Relaxed structures from a DFT study of interstitial Ag at the Frank partial of interstitial type in Si (Fd-3m)

They can include metastable forms and reference structures, such as a clean host or a free molecule. Learned potentials proposed many of the starting structures, and made any amorphous part.

The defect in the dipole's cell (AgSi624, net moment 1 μB), relaxed in r2SCAN:
625
Lattice="20.0514 -20.3168 -0.0005 20.2121 20.3168 -0.0013 0 0 15.3992" pbc="T T T"
Si 25.353 -12.395 0.021
Si 18.638 -9.756 0.018
Si 14.105 -9.154 0.003
Si 20.888 -9.011 0.04
Si 14.13 -6.763 0.042
Si 25.56 6.781 0.043
Si 18.804 9.02 0.038
Si 25.588 9.173 0.002
Si 21.054 9.768 0.017
Si 14.343 12.398 0.021
Si 25.367 -10.052 0.059
Si 27.652 -9.524 0.103
Si 27.648 -7.142 0.124
Si 20.912 -6.66 0.08
Si 29.918 -6.581 0.148
Si 23.191 -5.975 0.102
Si 16.363 -5.893 0.067
Si 23.225 -3.599 0.143
Si 16.379 -3.514 0.118
Si 11.802 -2.806 0.119
Si 18.654 -2.736 0.129
Si 21.032 2.749 0.128
Si 27.888 2.838 0.124
Si 23.307 3.529 0.119
Si 16.451 3.607 0.14
Si 23.328 5.908 0.066
Si 16.496 5.982 0.1
Si 9.776 6.562 0.132
Si 18.775 6.67 0.078
Si 12.041 7.14 0.121
Si 12.041 9.521 0.107
Si 14.325 10.055 0.058
Si 29.932 -4.191 0.217
Si 25.508 -2.886 0.18
Si 18.706 -0.365 0.192
Si 20.979 0.378 0.193
Si 14.165 2.898 0.168
Si 9.757 4.165 0.177
Si 25.502 -0.465 0.286
Si 14.176 0.478 0.28
Si 11.917 -0.292 0.424
Si 27.753 0.328 0.481
Si 8.305 -1.34 1.471
Si 31.393 1.379 1.499
Si 6.018 -1.137 1.595
Si 33.738 -1.109 1.649
Si 33.676 1.153 1.591
Si 19.751 -19.145 1.748
Si 35.846 -1.947 1.733
Si 5.957 1.124 1.653
Si 3.847 1.955 1.737
Si 37.817 1.985 1.732
Si 22.1 18.347 1.732
Si 19.955 19.16 1.75
Si 17.556 -15.99 1.836
Si 6.398 -4.772 1.839
Si 8.514 -3.635 1.839
Si 31.179 3.673 1.849
Si 33.299 4.796 1.84
Si 22.141 16.005 1.833
Si 24.116 -16.062 1.868
Si 19.752 -15.201 1.853
Si 26.439 -13.253 1.945
Si 13.067 -13.194 1.869
Si 19.746 -12.87 1.897
Si 15.252 -12.223 1.888
Si 21.982 -12.145 1.92
Si 15.261 -9.865 1.925
Si 10.802 -9.566 1.891
Si 17.491 -9.015 1.946
Si 10.863 -7.191 1.887
Si 33.33 -4.729 1.892
Si 35.628 -4.247 1.865
Si 6.361 4.739 1.897
Si 28.828 7.215 1.888
Si 22.202 9.028 1.945
Si 28.891 9.589 1.891
Si 24.432 9.883 1.924
Si 17.714 12.153 1.919
Si 24.444 12.241 1.885
Si 19.949 12.881 1.896
Si 26.628 13.217 1.865
Si 13.253 13.259 1.942
Si 19.946 15.212 1.851
Si 28.738 -10.441 2.032
Si 22.002 -9.81 1.961
Si 24.279 -9.185 1.986
Si 24.3 -6.822 2.023
Si 17.511 -6.653 1.988
Si 12.976 -6.02 1.971
Si 19.772 -5.882 2.008
Si 12.97 -3.587 2.035
Si 15.227 -2.73 2.05
Si 19.881 3.53 2.049
Si 26.714 3.608 2.04
Si 19.917 5.893 2.006
Si 26.716 6.041 1.972
Si 13.109 6.208 2.049
Si 22.179 6.666 1.987
Si 15.389 6.827 2.021
Si 8.691 7.496 2.042
Si 15.414 9.19 1.985
Si 17.69 9.818 1.96
Si 10.956 10.436 2.037
Si 31.004 -7.504 2.054
Si 26.58 -6.206 2.051
Si 26.614 -3.799 2.087
Si 19.803 -3.519 2.05
Si 22.088 -2.789 2.072
Si 22.113 -0.414 2.126
Si 17.569 0.425 2.125
Si 24.459 2.744 2.05
Si 17.594 2.8 2.067
Si 10.792 3.158 2.136
Si 13.07 3.802 2.083
Si 28.891 -3.153 2.155
Si 15.304 -0.336 2.178
Si 24.375 0.351 2.183
Si 28.813 -0.713 2.446
Si 10.879 0.72 2.424
Si 8.83 -0.069 3.334
Si 30.862 0.086 3.342
Si 5.046 -1.931 3.543
Si 34.653 1.943 3.541
Si 32.53 -1.586 3.559
Si 2.892 -1.16 3.646
Si 36.808 1.173 3.643
Si 7.156 1.595 3.573
Si 20.764 -18.341 3.677
Si 36.846 -1.141 3.658
Si 2.85 1.153 3.662
Si 18.933 18.354 3.673
Si 20.829 -15.999 3.774
Si 23.046 -15.262 3.796
Si 16.458 -15.224 3.766
Si 16.418 -12.901 3.809
Si 23.074 -12.949 3.841
Si 18.634 -12.098 3.826
Si 11.948 -10.224 3.817
Si 9.714 -6.539 3.802
Si 5.194 -4.22 3.754
Si 9.737 -4.151 3.788
Si 32.245 -3.872 3.814
Si 7.444 3.881 3.819
Si 29.948 4.176 3.795
Si 34.501 4.234 3.753
Si 29.978 6.563 3.803
Si 32.107 7.73 3.796
Si 27.745 10.244 3.817
Si 21.062 12.109 3.824
Si 27.798 12.608 3.795
Si 23.276 12.915 3.806
Si 16.621 12.958 3.839
Si 23.238 15.237 3.763
Si 16.65 15.272 3.793
Si 18.867 16.011 3.77
Si 25.354 -12.393 3.87
Si 25.368 -10.05 3.909
Si 18.639 -9.756 3.868
Si 14.105 -9.154 3.853
Si 20.889 -9.011 3.889
Si 14.13 -6.763 3.892
Si 20.914 -6.66 3.929
Si 16.363 -5.893 3.917
Si 23.328 5.908 3.916
Si 16.497 5.981 3.949
Si 18.775 6.669 3.928
Si 25.561 6.781 3.893
Si 18.804 9.02 3.887
Si 25.588 9.173 3.852
Si 21.054 9.768 3.867
Si 14.324 10.056 3.907
Si 14.341 12.4 3.867
Si 27.654 -9.522 3.953
Si 27.651 -7.14 3.971
Si 29.915 -6.559 3.987
Si 23.193 -5.973 3.951
Si 29.934 -4.161 4.037
Si 23.234 -3.598 3.991
Si 16.378 -3.514 3.968
Si 25.519 -2.888 4.019
Si 11.802 -2.807 3.969
Si 18.654 -2.736 3.979
Si 18.705 -0.365 4.043
Si 20.978 0.378 4.044
Si 21.032 2.749 3.978
Si 27.887 2.825 3.972
Si 14.165 2.897 4.017
Si 23.308 3.528 3.968
Si 16.451 3.606 3.989
Si 9.757 4.165 4.026
Si 9.776 6.562 3.982
Si 12.041 7.141 3.971
Si 12.04 9.521 3.956
Si 25.509 -0.468 4.131
Si 14.175 0.477 4.13
Si 11.917 -0.292 4.274
Si 27.765 0.309 4.284
Si 8.307 -1.339 5.322
Si 31.388 1.361 5.323
Si 6.02 -1.138 5.447
Si 33.674 1.15 5.441
Si 33.744 -1.113 5.479
Si 5.957 1.124 5.504
Si 19.75 -19.146 5.596
Si 35.851 -1.946 5.584
Si 3.848 1.955 5.587
Si 37.816 1.983 5.578
Si 22.095 18.347 5.577
Si 19.949 19.159 5.592
Si 24.117 -16.061 5.718
Si 17.555 -15.991 5.684
Si 19.751 -15.202 5.703
Si 13.066 -13.199 5.717
Si 19.746 -12.87 5.747
Si 15.25 -12.225 5.737
Si 10.802 -9.567 5.741
Si 10.863 -7.192 5.737
Si 6.398 -4.772 5.689
Si 33.335 -4.734 5.737
Si 35.631 -4.246 5.714
Si 8.514 -3.635 5.689
Si 31.177 3.657 5.692
Si 6.361 4.739 5.747
Si 33.294 4.79 5.686
Si 28.828 7.211 5.739
Si 28.892 9.587 5.741
Si 24.444 12.241 5.735
Si 19.949 12.881 5.744
Si 26.627 13.219 5.715
Si 19.947 15.212 5.698
Si 22.142 16.005 5.681
Si 26.44 -13.252 5.794
Si 21.982 -12.145 5.769
Si 15.26 -9.866 5.775
Si 22.003 -9.809 5.811
Si 24.28 -9.184 5.835
Si 17.491 -9.015 5.796
Si 17.511 -6.653 5.838
Si 12.975 -6.021 5.821
Si 26.716 6.038 5.821
Si 22.179 6.667 5.836
Si 22.202 9.029 5.795
Si 15.415 9.189 5.832
Si 17.69 9.817 5.809
Si 24.431 9.883 5.773
Si 17.714 12.153 5.766
Si 13.254 13.257 5.791
Si 28.739 -10.441 5.881
Si 31.002 -7.494 5.894
Si 24.301 -6.821 5.872
Si 26.582 -6.203 5.897
Si 19.773 -5.882 5.857
Si 26.617 -3.796 5.932
Si 12.97 -3.588 5.885
Si 19.805 -3.519 5.899
Si 22.091 -2.789 5.917
Si 15.226 -2.73 5.9
Si 24.461 2.743 5.9
Si 17.594 2.801 5.917
Si 19.88 3.53 5.898
Si 26.716 3.605 5.885
Si 13.07 3.801 5.933
Si 19.917 5.894 5.856
Si 13.109 6.206 5.898
Si 15.389 6.827 5.87
Si 8.692 7.497 5.891
Si 10.954 10.443 5.883
Si 28.894 -3.148 5.991
Si 22.117 -0.414 5.975
Si 15.303 -0.336 6.027
Si 24.381 0.349 6.028
Si 17.567 0.425 5.974
Si 10.792 3.158 5.986
Si 28.801 -0.709 6.28
Si 10.88 0.721 6.274
Si 8.831 -0.069 7.184
Si 30.856 0.076 7.171
Si 5.042 -1.93 7.392
Si 32.524 -1.593 7.381
Si 7.157 1.595 7.423
Si 34.661 1.951 7.379
Si 20.762 -18.342 7.526
Si 2.887 -1.161 7.494
Si 36.858 -1.14 7.503
Si 2.847 1.153 7.511
Si 36.812 1.174 7.493
Si 18.942 18.353 7.522
Si 20.829 -15.999 7.623
Si 23.046 -15.263 7.645
Si 16.459 -15.222 7.615
Si 5.193 -4.22 7.604
Si 9.737 -4.151 7.638
Si 29.95 4.166 7.64
Si 34.5 4.24 7.601
Si 32.107 7.727 7.645
Si 27.798 12.609 7.644
Si 23.237 15.238 7.613
Si 16.657 15.269 7.637
Si 18.872 16.01 7.619
Si 16.419 -12.9 7.658
Si 23.074 -12.949 7.691
Si 25.354 -12.393 7.72
Si 18.634 -12.097 7.675
Si 11.948 -10.226 7.667
Si 18.639 -9.756 7.717
Si 14.104 -9.155 7.703
Si 20.889 -9.01 7.739
Si 14.129 -6.764 7.742
Si 9.714 -6.539 7.652
Si 32.246 -3.877 7.655
Si 7.444 3.881 7.668
Si 29.98 6.557 7.653
Si 25.56 6.782 7.74
Si 18.804 9.02 7.737
Si 25.588 9.174 7.701
Si 21.053 9.768 7.717
Si 27.744 10.245 7.666
Si 21.061 12.109 7.674
Si 14.345 12.394 7.712
Si 23.275 12.915 7.656
Si 16.623 12.955 7.688
Si 25.368 -10.05 7.758
Si 27.654 -9.522 7.802
Si 27.651 -7.14 7.817
Si 20.915 -6.66 7.779
Si 29.915 -6.559 7.833
Si 23.194 -5.973 7.799
Si 16.362 -5.894 7.766
Si 23.234 -3.597 7.839
Si 16.378 -3.514 7.817
Si 11.802 -2.806 7.819
Si 18.653 -2.736 7.827
Si 21.031 2.749 7.827
Si 27.885 2.825 7.82
Si 23.306 3.529 7.815
Si 16.451 3.607 7.839
Si 23.327 5.908 7.765
Si 16.496 5.982 7.799
Si 9.776 6.561 7.831
Si 18.775 6.67 7.778
Si 12.041 7.14 7.819
Si 12.041 9.521 7.8
Si 14.326 10.051 7.755
Si 29.933 -4.161 7.876
Si 25.519 -2.886 7.862
Si 18.704 -0.365 7.891
Si 20.976 0.378 7.889
Si 14.165 2.897 7.868
Si 9.757 4.165 7.876
Si 25.51 -0.467 7.981
Si 14.175 0.478 7.98
Si 11.917 -0.292 8.124
Si 27.767 0.311 8.129
Si 31.401 1.356 9.143
Si 8.304 -1.34 9.171
Si 6.017 -1.137 9.295
Si 33.775 -1.088 9.26
Si 33.684 1.17 9.286
Si 19.75 -19.146 9.447
Si 35.866 -1.951 9.43
Si 5.956 1.124 9.353
Si 3.846 1.955 9.436
Si 37.815 1.985 9.429
Si 22.096 18.347 9.429
Si 19.95 19.159 9.444
Si 17.555 -15.99 9.534
Si 6.397 -4.772 9.539
Si 8.513 -3.635 9.539
Si 31.174 3.652 9.544
Si 33.294 4.787 9.537
Si 22.141 16.005 9.532
Si 24.116 -16.062 9.568
Si 19.752 -15.201 9.552
Si 26.439 -13.253 9.644
Si 13.065 -13.201 9.567
Si 19.746 -12.87 9.596
Si 15.25 -12.226 9.587
Si 21.983 -12.144 9.619
Si 15.26 -9.867 9.624
Si 10.802 -9.567 9.59
Si 17.49 -9.016 9.645
Si 10.863 -7.192 9.586
Si 33.352 -4.75 9.561
Si 35.641 -4.251 9.559
Si 6.361 4.739 9.597
Si 28.827 7.213 9.584
Si 22.202 9.029 9.645
Si 28.891 9.588 9.589
Si 24.432 9.882 9.623
Si 17.714 12.153 9.617
Si 24.444 12.241 9.585
Si 19.949 12.881 9.595
Si 13.26 13.245 9.637
Si 26.627 13.218 9.564
Si 19.946 15.213 9.55
Si 28.738 -10.442 9.729
Si 22.003 -9.809 9.66
Si 24.28 -9.184 9.685
Si 31.008 -7.506 9.732
Si 24.302 -6.82 9.721
Si 17.51 -6.654 9.687
Si 26.584 -6.202 9.744
Si 12.975 -6.021 9.67
Si 19.772 -5.882 9.706
Si 12.97 -3.587 9.734
Si 19.802 -3.519 9.747
Si 15.226 -2.73 9.749
Si 24.457 2.746 9.747
Si 19.881 3.53 9.748
Si 26.711 3.611 9.73
Si 19.917 5.893 9.706
Si 26.714 6.042 9.668
Si 13.109 6.208 9.747
Si 22.179 6.667 9.686
Si 15.389 6.827 9.721
Si 8.692 7.495 9.741
Si 15.414 9.19 9.684
Si 17.69 9.818 9.659
Si 10.956 10.434 9.729
Si 26.615 -3.794 9.775
Si 28.894 -3.145 9.83
Si 22.086 -2.789 9.763
Si 22.111 -0.413 9.821
Si 17.568 0.425 9.824
Si 17.594 2.801 9.767
Si 10.792 3.158 9.836
Si 13.07 3.802 9.783
Si 15.304 -0.336 9.877
Si 24.371 0.352 9.87
Si 28.818 -0.69 10.134
Si 10.879 0.72 10.124
Si 8.829 -0.069 11.033
Si 30.892 0.113 11.036
Si 5.042 -1.93 11.242
Si 32.673 -1.587 11.224
Si 34.656 1.949 11.242
Si 2.888 -1.16 11.344
Si 36.81 1.175 11.344
Si 7.156 1.595 11.273
Si 20.762 -18.342 11.377
Si 36.851 -1.138 11.36
Si 2.848 1.153 11.361
Si 18.937 18.354 11.373
Si 20.828 -15.999 11.473
Si 23.046 -15.263 11.495
Si 16.46 -15.222 11.465
Si 16.419 -12.9 11.507
Si 23.073 -12.949 11.541
Si 18.634 -12.097 11.525
Si 11.948 -10.225 11.516
Si 9.714 -6.539 11.501
Si 5.193 -4.22 11.454
Si 9.737 -4.151 11.487
Si 32.281 -3.897 11.489
Si 7.444 3.881 11.518
Si 29.946 4.173 11.489
Si 34.501 4.239 11.451
Si 29.977 6.562 11.498
Si 32.106 7.729 11.494
Si 27.745 10.244 11.515
Si 21.061 12.109 11.524
Si 27.798 12.608 11.494
Si 23.275 12.915 11.506
Si 16.623 12.957 11.539
Si 23.237 15.238 11.463
Si 16.653 15.271 11.494
Si 18.869 16.011 11.471
Si 25.354 -12.394 11.569
Si 25.367 -10.051 11.607
Si 18.638 -9.756 11.567
Si 14.105 -9.155 11.552
Si 20.888 -9.011 11.588
Si 14.13 -6.763 11.592
Si 20.912 -6.66 11.628
Si 23.192 -5.974 11.648
Si 16.363 -5.893 11.616
Si 23.328 5.908 11.616
Si 16.496 5.982 11.649
Si 18.775 6.67 11.628
Si 25.561 6.78 11.592
Si 18.804 9.02 11.588
Si 25.588 9.173 11.552
Si 21.053 9.768 11.567
Si 14.325 10.054 11.607
Si 14.344 12.398 11.569
Si 27.654 -9.525 11.652
Si 27.647 -7.142 11.666
Si 29.926 -6.608 11.686
Si 29.928 -4.217 11.694
Si 23.224 -3.598 11.685
Si 16.378 -3.514 11.667
Si 25.504 -2.879 11.696
Si 11.802 -2.807 11.669
Si 18.654 -2.736 11.677
Si 18.706 -0.365 11.742
Si 20.979 0.378 11.742
Si 21.032 2.749 11.678
Si 27.875 2.838 11.667
Si 14.165 2.898 11.717
Si 23.307 3.529 11.667
Si 16.451 3.606 11.689
Si 9.757 4.165 11.726
Si 9.776 6.562 11.681
Si 12.041 7.141 11.67
Si 12.041 9.522 11.653
Si 25.495 -0.459 11.821
Si 14.175 0.478 11.83
Si 11.917 -0.292 11.974
Si 27.741 0.333 11.963
Ag 30.708 -1.882 12.844
Si 8.305 -1.34 13.021
Si 31.397 1.397 13.031
Si 6.018 -1.137 13.145
Si 33.68 1.161 13.148
Si 33.79 -1.098 13.207
Si 5.956 1.124 13.203
Si 19.749 -19.146 13.297
Si 35.886 -1.95 13.299
Si 3.846 1.955 13.286
Si 37.815 1.984 13.28
Si 22.094 18.347 13.278
Si 19.948 19.159 13.295
Si 24.116 -16.062 13.417
Si 17.554 -15.991 13.384
Si 19.75 -15.202 13.402
Si 13.069 -13.19 13.417
Si 19.745 -12.871 13.446
Si 15.253 -12.221 13.437
Si 10.802 -9.567 13.44
Si 10.863 -7.192 13.436
Si 6.398 -4.772 13.388
Si 33.339 -4.734 13.444
Si 35.635 -4.247 13.417
Si 8.514 -3.635 13.389
Si 31.183 3.687 13.392
Si 6.361 4.739 13.447
Si 33.303 4.802 13.387
Si 28.829 7.212 13.435
Si 28.892 9.587 13.439
Si 24.444 12.241 13.435
Si 19.949 12.882 13.445
Si 26.627 13.218 13.414
Si 19.945 15.213 13.401
Si 22.14 16.005 13.382
Si 26.439 -13.252 13.494
Si 21.981 -12.147 13.469
Si 15.262 -9.863 13.474
Si 22 -9.812 13.51
Si 24.276 -9.19 13.535
Si 17.492 -9.014 13.495
Si 17.511 -6.652 13.537
Si 12.976 -6.021 13.52
Si 26.716 6.041 13.522
Si 22.179 6.667 13.537
Si 22.202 9.029 13.495
Si 15.414 9.191 13.535
Si 17.69 9.818 13.509
Si 24.432 9.883 13.473
Si 17.714 12.153 13.468
Si 13.259 13.256 13.495
Si 28.738 -10.441 13.581
Si 31.011 -7.505 13.606
Si 24.291 -6.828 13.571
Si 26.572 -6.22 13.598
Si 19.773 -5.882 13.557
Si 26.538 -3.813 13.623
Si 12.97 -3.587 13.584
Si 19.804 -3.518 13.598
Si 22.09 -2.788 13.617
Si 15.226 -2.73 13.599
Si 24.459 2.746 13.6
Si 17.594 2.801 13.617
Si 19.881 3.53 13.598
Si 26.713 3.609 13.587
Si 13.07 3.802 13.633
Si 19.917 5.894 13.556
Si 13.109 6.208 13.598
Si 15.389 6.828 13.571
Si 8.692 7.496 13.591
Si 10.957 10.434 13.585
Si 28.814 -3.25 13.747
Si 22.116 -0.413 13.675
Si 15.304 -0.336 13.727
Si 17.568 0.425 13.674
Si 24.38 0.352 13.728
Si 10.792 3.158 13.686
Si 28.729 -0.663 13.994
Si 10.88 0.721 13.973
Si 8.83 -0.069 14.883
Si 30.837 0.143 14.899
Si 5.042 -1.931 15.092
Si 32.525 -1.561 15.106
Si 7.156 1.595 15.122
Si 34.659 1.95 15.094
Si 20.762 -18.342 15.226
Si 2.888 -1.161 15.194
Si 36.866 -1.136 15.223
Si 2.848 1.153 15.211
Si 36.813 1.177 15.196
Si 18.947 18.353 15.23
Si 20.828 -16 15.323
Si 23.045 -15.263 15.345
Si 16.459 -15.222 15.316
Si 5.194 -4.22 15.304
Si 9.738 -4.151 15.337
Si 29.955 4.18 15.344
Si 34.501 4.24 15.304
Si 32.108 7.731 15.346
Si 27.798 12.608 15.343
Si 23.237 15.238 15.313
Si 16.652 15.27 15.346
Si 18.869 16.011 15.322
Si 16.419 -12.899 15.358
Si 23.073 -12.95 15.391
Si 18.634 -12.097 15.375
Si 11.948 -10.223 15.366
Si 9.714 -6.539 15.351
Si 32.243 -3.863 15.363
Si 7.444 3.881 15.368
Si 29.979 6.566 15.353
Si 27.745 10.244 15.365
Si 21.061 12.109 15.374
Si 23.276 12.915 15.356
Si 16.623 12.957 15.391
